* AlLiSe₂ (space group Pna2₁, #33), (010) surface plane, 12.4 Å film: revTPSS electron affinity χ 3.09 eV
* InZnHf₂, (110) film, about 8 Å thick, with Mg for the outermost In: LDA work function Φ 3.56 eV